Calculated properties

Q: What does r2SCAN+U give for Ni1 O9 P2 Ti1 Zn1 (Pnma)?
A: The occupation n_3p per P atom is 1.0, the barycentre of the filled part of the P 3p band referenced to the valence band edge E_v is -5.57 eV, the occupation n_2p per O atom is 5.0 and the barycentre of the filled part of the O 2p band referenced to the valence band edge E_v is -3.22 eV.

Task: estimate the DFT (r2SCAN) result for Ag2 Mg7 Sr3 (R-3m).
Answer: occupation n_4d per Ag atom 9.9 and normalized first moment of the occupied Ag 4d projected density of states about E_F -5.14 eV

Task: estimate the DFT (r2SCAN) result for Al3 La5 Mg1 (P6_3/mcm).
Answer: occupation n_5d per La atom 2.3, normalized first moment of the occupied La 5d projected density of states about E_F -1.33 eV, occupation n_4f per La atom 0.1, normalized first moment of the occupied La 4f projected density of states about E_F -0.83 eV, occupation n_3p per Al atom 2.1 and normalized first moment of the occupied Al 3p projected density of states about E_F -1.19 eV

Task: estimate the DFT (r2SCAN) result for Ba1 Ga3 Ni1 (I4mm).
Answer: occupation n_4p per Ga atom 2.3 and normalized first moment of the occupied Ga 4p projected density of states about E_F -2.68 eV

Task: estimate the r2SCAN+rVV10 result for C27H24FeN2 (P1).
Answer: occupation n_2p per N atom 3.3, barycentre of the filled part of the N 2p band referenced to the valence band edge E_v -4.44 eV, occupation n_1s per H atom 0.7, barycentre of the filled part of the H 1s band referenced to the valence band edge E_v -6.62 eV, occupation n_3d per Fe atom 6.7 and barycentre of the filled part of the Fe 3d band referenced to the valence band edge E_v -0.62 eV

Q: What does r2SCAN+rVV10 give for C13H13NOS (Pc)?
A: The occupation n_2p per N atom is 4.1, the barycentre of the filled part of the N 2p band referenced to the valence band edge E_v is -5.94 eV, the occupation n_3p per S atom is 4.0 and the barycentre of the filled part of the S 3p band referenced to the valence band edge E_v is -2.15 eV.

Q: What does r2SCAN+U give for F8 K1 Np1 Rb2 (I-4m2)?
A: The occupation n_4p per Rb atom is 6.0, the barycentre of the filled part of the Rb 4p band referenced to the valence band edge E_v is -7.49 eV, the occupation n_3p per K atom is 6.0, the barycentre of the filled part of the K 3p band referenced to the valence band edge E_v is -10.34 eV, the occupation n_6d per Np atom is 1.2 and the barycentre of the filled part of the Np 6d band referenced to the valence band edge E_v is -3.47 eV.

Q: What does DFT (r2SCAN) give for In1 N1 Y3 (P6_3/mmc)?
A: The occupation n_2p per N atom is 4.1 and the normalized first moment of the occupied N 2p projected density of states about E_F is -3.96 eV.

Task: estimate the DFT (r2SCAN) result for URhSb (F-43m).
Answer: occupation n_6d per U atom 2.8, normalized first moment of the occupied U 6d projected density of states about E_F -2.70 eV, occupation n_5f per U atom 2.8, normalized first moment of the occupied U 5f projected density of states about E_F -1.08 eV, occupation n_4d per Rh atom 8.3 and normalized first moment of the occupied Rh 4d projected density of states about E_F -2.78 eV

Task: estimate the DFT (r2SCAN) result for SrLa8Ir5 (C2/m).
Answer: occupation n_5d per La atom 2.1, normalized first moment of the occupied La 5d projected density of states about E_F -2.25 eV, occupation n_4f per La atom 0.2, normalized first moment of the occupied La 4f projected density of states about E_F -2.26 eV, occupation n_5d per Ir atom 8.0 and normalized first moment of the occupied Ir 5d projected density of states about E_F -2.60 eV

Task: estimate the r2SCAN+rVV10 result for Br1 K6 O5 Sb1 (F-43m).
Answer: occupation n_3p per K atom 6.0, barycentre of the filled part of the K 3p band referenced to the valence band edge E_v -13.24 eV, occupation n_5s per Sb atom 0.7, barycentre of the filled part of the Sb 5s band referenced to the valence band edge E_v -7.99 eV, occupation n_5p per Sb atom 1.2 and barycentre of the filled part of the Sb 5p band referenced to the valence band edge E_v -4.66 eV

Q: What does r2SCAN+rVV10 give for dichloroquinacridone (C20H10Cl2N2O2) (P-1)?
A: The occupation n_2p per N atom is 3.4, the barycentre of the filled part of the N 2p band referenced to the valence band edge E_v is -6.52 eV, the occupation n_3p per Cl atom is 5.0 and the barycentre of the filled part of the Cl 3p band referenced to the valence band edge E_v is -3.82 eV.

Q: What does DFT (r2SCAN) give for Al1 Ni2 Pt6 (C2/m)?
A: The occupation n_3d per Ni atom is 8.7, the normalized first moment of the occupied Ni 3d projected density of states about E_F is -2.13 eV, the occupation n_5d per Pt atom is 9.0, the normalized first moment of the occupied Pt 5d projected density of states about E_F is -3.61 eV, the occupation n_3p per Al atom is 2.3 and the normalized first moment of the occupied Al 3p projected density of states about E_F is -4.80 eV.

Task: estimate the r2SCAN+rVV10 result for C16H14F2O3S (P1).
Answer: occupation n_3p per S atom 2.7, barycentre of the filled part of the S 3p band referenced to the valence band edge E_v -4.96 eV, occupation n_2p per F atom 5.2 and barycentre of the filled part of the F 2p band referenced to the valence band edge E_v -6.13 eV

Q: What does r2SCAN+rVV10 give for C6H4N10S2Zn (C2/c)?
A: The occupation n_3d per Zn atom is 9.9, the barycentre of the filled part of the Zn 3d band referenced to the valence band edge E_v is -5.50 eV, the occupation n_2p per C atom is 2.3, the barycentre of the filled part of the C 2p band referenced to the valence band edge E_v is -5.33 eV, the occupation n_2p per N atom is 3.2 and the barycentre of the filled part of the N 2p band referenced to the valence band edge E_v is -4.92 eV.

Task: estimate the DFT (r2SCAN) result for Ta2CoAs (P21/m).
Answer: occupation n_4p per As atom 3.7 and normalized first moment of the occupied As 4p projected density of states about E_F -5.36 eV

Task: estimate the DFT (r2SCAN) result for antiperovskite Mn3RhN.
Answer: occupation n_3d per Mn atom 5.5, normalized first moment of the occupied Mn 3d projected density of states about E_F -3.16 eV, occupation n_4d per Rh atom 8.6, normalized first moment of the occupied Rh 4d projected density of states about E_F -2.29 eV, occupation n_2p per N atom 4.4 and normalized first moment of the occupied N 2p projected density of states about E_F -6.37 eV

Q: What does DFT (r2SCAN) give for Li5 S4 Sb1 (Immm)?
A: The occupation n_5s per Sb atom is 1.9, the barycentre of the filled part of the Sb 5s band referenced to the valence band edge E_v is -8.03 eV, the occupation n_5p per Sb atom is 2.3, the occupation n_3p per S atom is 5.1 and the barycentre of the filled part of the S 3p band referenced to the valence band edge E_v is -2.75 eV.

Task: estimate the DFT (r2SCAN) result for Al1 Fe2 In1 Rh4 (P4/mmm).
Answer: occupation n_3d per Fe atom 6.4, normalized first moment of the occupied Fe 3d projected density of states about E_F -4.08 eV, occupation n_4d per Rh atom 8.4, normalized first moment of the occupied Rh 4d projected density of states about E_F -3.05 eV, occupation n_5s per In atom 1.2 and normalized first moment of the occupied In 5s projected density of states about E_F -6.97 eV

Q: What does DFT (r2SCAN) give for HfAl7 (Fm-3m)?
A: The occupation n_5d per Hf atom is 3.5, the normalized first moment of the occupied Hf 5d projected density of states about E_F is -2.71 eV, the occupation n_3p per Al atom is 2.1 and the normalized first moment of the occupied Al 3p projected density of states about E_F is -4.26 eV.

Q: What does r2SCAN+U give for Mg3Mn4O7 (Immm)?
A: The occupation n_3d per Mn atom is 5.2, the barycentre of the filled part of the Mn 3d band referenced to the valence band edge E_v is -2.57 eV, the occupation n_2p per O atom is 5.4 and the barycentre of the filled part of the O 2p band referenced to the valence band edge E_v is -3.92 eV.

Task: estimate the DFT (r2SCAN) result for CaRuGe3 (I4mm).
Answer: occupation n_4d per Ru atom 7.6, normalized first moment of the occupied Ru 4d projected density of states about E_F -2.40 eV, occupation n_4s per Ge atom 1.5, normalized first moment of the occupied Ge 4s projected density of states about E_F -8.40 eV, occupation n_4p per Ge atom 2.8 and normalized first moment of the occupied Ge 4p projected density of states about E_F -3.18 eV

Q: What does DFT (r2SCAN) give for Ir1 La6 O12 (R-3)?
A: The occupation n_5d per La atom is 1.1, the barycentre of the filled part of the La 5d band referenced to the valence band edge E_v is -2.14 eV, the occupation n_4f per La atom is 0.2, the barycentre of the filled part of the La 4f band referenced to the valence band edge E_v is -1.22 eV, the occupation n_5d per Ir atom is 6.0 and the barycentre of the filled part of the Ir 5d band referenced to the valence band edge E_v is -4.57 eV.

Q: What does DFT (r2SCAN) give for 9M-barium iridate?
A: The occupation n_5p per Ba atom is 5.9, the normalized first moment of the occupied Ba 5p projected density of states about E_F is -12.31 eV, the occupation n_5d per Ir atom is 6.7, the normalized first moment of the occupied Ir 5d projected density of states about E_F is -4.15 eV, the occupation n_2p per O atom is 5.0 and the normalized first moment of the occupied O 2p projected density of states about E_F is -4.26 eV.